First-principles data

ordered Rb₂AuSb₀.₅P₀.₅ [#38]; HSE06; calculated VBM–CBM gap 1.60 eV